Computed values

A surface Ti atom (bonded to 5 O, and to F of the adsorbate; 0.6 Å below the adsorbate-free surface's top heavy atom) beside reacted SiF4 (split into F3Si (on O and Ti) and F (on Ti)) on bare anatase TiO2(101) (coverage 0.86 per nm²) was studied in r²SCAN ΔSCF on r²SCAN+rVV10 geometries (remark: its lab check passed, but had no case like this; other products may be lower; less sure for a transition metal in a compound), where its initial-state Ti 2p3/2 chemical shift referenced to the substrate signal equals 0.21 eV.